Mn4Co5Zn(0 0 1) (space group P4/mmm) by r2SCAN -> r²SCAN ΔE_ads(H) -0.63 eV, r²SCAN ΔE_ads(S) -3.20 eV, difference in adsorption energies (H minus S) at the r²SCAN level 2.57 eV
AgHg2AlS4 (space group I-42m) by r2SCAN -> lowest energy change on exchanging the positions of two dissimilar atoms 0.23 eV
Zr4CN(1 1 0) (space group I4_1md) by r2SCAN -> specific surface energy 2.45 J/m^2
BaSr3Zr4O12 (space group P4/mmm) by r2SCAN -> K0 167 GPa
Sb4Te3S3 (space group Cm) by optB86b-vdW -> density 5.62 g/cm3, E_hull (compound itself excluded from the hull) 17 meV per atom
LaSbTe (space group P4/nmm) by r2SCAN+rVV10 -> density 6.91 g/cm3, E_hull (compound itself excluded from the hull) 6 meV per atom, atomization energy per atom 4.64 eV per atom, DOS at EF 0.22 per eV per atom
schafarzikite-type NiSb2O4 by HSE06 -> calculated band gap Eg 3.05 eV
CaMn2F6 (space group I4/mmm) by r2SCAN+U -> K0 106 GPa
GeBr2F2 (space group C2/c) by r2SCAN+rVV10 -> formation energy -1.60 eV per atom
LuGaO3 (space group P63cm), (11-20) surface by band alignment in G0W0 (on r2SCAN's bands) -> G0W0 ionization potential of the most stable surface 7.92 eV, G0W0 electron affinity 2.61 eV
MoGa2 (space group Fddd) by r2SCAN -> calculated band gap Eg 0.00 eV
Ba3SrNb2O9 (space group P63/m) by r2SCAN -> calculated band gap Eg 4.12 eV